Calculations on the CsCl-type IrAl(110) / 4 atomic planes of rock-salt TiN(001) / CsCl-type IrAl(110) junction (films in order from the bottom, supercell of 7/10/7 surface cells, strained ≤ 0.6% to match, close-packed rows of each film at 9° then 9° to those of the film below) with DFT (PBEsol) (remark: the same calculation in r2SCAN missed its lab check; an idealized interface) yield a Wad (TiN/upper IrAl) of 1.52 J m-2. With LAK on r2SCAN geometries, we obtain for a Ga atom (bonded to 4 O; 2.76 Å from the defect) at an O vacancy holding two H (charge +2; as one H on metal and a hydroxyl; the missing O was bonded to 3 Ga; nearest metals Ga at 1.5 Å, Zn at 2.9 Å, Ga at 3.0 Å, Ga at 3.0 Å and Ga at 3.0 Å) in amorphous In-Ga-Zn oxide (In:Ga:Zn = 1:4:1) (remark: such values missed their lab check; a learned potential made the glass; includes a lasting rearrangement of the glass) a ⁷¹Ga quadrupole coupling constant (C_Q) of 26.4 MHz. Calculations on a surface O atom (bonded to Si, and to Al of the adsorbate; 0.3 Å below the adsorbate-free surface's top heavy atom) beside the adsorbed product of the step O-AlEt2* + O3 → O-AlEt(CH2CH2-OOOH)* (earlier: AlEt3 monomer binds at O-H and loses Et as C2H6) on α-cristobalite SiO2(101) slab with single (Q3) silanols at a coverage of 4.9 nm⁻² (at a coverage of 0.61/nm²) with PBEsol ΔSCF on r2SCAN+rVV10 geometries (remark: its lab check passed, but had no case like this; the product may have lower forms) yield an O 1s binding energy (referenced to the vacuum level of the adsorbate-free surface, calibrated to one measured line) of 536.73 eV and an O 1s binding energy shift relative to the substrate peak of -1.21 eV. With hybrid DFT (HSE06), we obtain for a gold interstitial (Au_i) in 4H-silicon carbide (4H polytype, charge 0, spin 1/2, about C1 symmetry, nucleus: C with 4 Si at 1.79 to 1.90 Å, 1.79 Å from the atom with the most spin) (remark: this charge is never the stable one) a principal ¹³C hyperfine coupling constant of smallest magnitude of 24.1 MHz, a principal ¹³C hyperfine coupling constant of intermediate magnitude of 24.4 MHz, a largest-magnitude principal value of the ¹³C hyperfine tensor of 39.0 MHz and a core spin-polarisation contribution to the ¹³C Fermi contact term of -4.11 MHz. With DFT (PBEsol), we obtain for RP-phase Ba4Hf3O10 ((001)-oriented film under 0% biaxial strain, space group I4/mmm) (remark: not checked against measurements; its symmetry isn't settled) a deformation energy vs. the unstressed lattice of 0.0 meV per formula unit and an average in-plane normal stress (positive in tension) of 0.0 GPa. Calculations on the aqueous cleavage of the Si-O bond of Si(OH)3-OH by water (helped by NH4⁺) (3 additional explicit H₂O, etchant at 1 mol L⁻¹, associative reaction path) with ωB97M-V/C-PCM//B3LYP-D4 (remark: this method missed its lab check; the change with temperature is unreliable) yield a log10 of the per-bond transition state theory rate in s⁻¹ at 80 °C in 1 M etchant of -4.0. Calculations on vacancy-compensated Sr-doped Pca2₁ Hf0.5Zr0.5O2, Sr on 3.12% of cation sites and vacancies on 1.56% of O sites (in-plane lattice fixed to the polar phase's (001) plane at +1% biaxial strain, most stable orientation of this phase, one Zr16Hf15SrO63 special quasirandom structure) with DFT (PBEsol) (remark: not checked against measurements) yield an energy above the polar Pca2_1 film of -5.2 meV per formula unit. Calculations on the reaction Cu(P(CH3)3)(acac)* → Cu(acac)* + P(CH3)3* on Al/Cu-terminated θ-CuAl2(101) (acac: acetylacetonate) with RPBE//rev-vdW-DF2 yield an activation energy (Ea) relative to the adsorbed reactant state of 0.34 eV and a transition-state energy relative to the gas-phase reactant of -0.55 eV.